We ran r2SCAN+rVV10 on the (120) BONH2 surface in P2_12_12_1, #19 and found that its surface formation energy is 0.22 J/m^2.
We ran r2SCAN+rVV10 on the (100) Al4GaSb5 surface in Imm2, #44 and found that its surface formation energy is 0.75 J/m^2.